First-principles data

Task: estimate the DFT-LDA result for Hf4N4SO [Cmmm].
Answer: E_f -2.3 eV per atom

Q: What does revTPSS give for TaB [Cmcm] (+4.5% shear strain between [100] and [010])?
A: The D(E) averaged from about 0.2 eV below to about 0.2 eV above EF is 0.207 states/eV per atom and the Fermi velocity averaged over the Fermi surface is 6.638 10⁵ m/s.